Simulation summary

1. largely disordered HfRu on top of amorphous ZrO2: r2SCAN with HSE06 band edges (remark: a learned potential made the glass; doubtful) hole barrier 4.139 eV